DFT results

## Y3Cu3PdGa4 in Imm2
r2SCAN results
average distance from Cu to its 6 nearest neighbors: 2.628 Å

## Ca$_{2}$Ag$_{2}$CuNi$_{7}$ in Pm
r2SCAN results
average distance from Cu to its 6 nearest neighbors: 2.476 Å
average distance from Ni to its 6 nearest neighbors: 2.450 Å

## ZrMnZn$_{2}$Cu$_{2}$ in Imm2
PBEsol results
average distance from Cu to its 6 nearest neighbors: 2.454 Å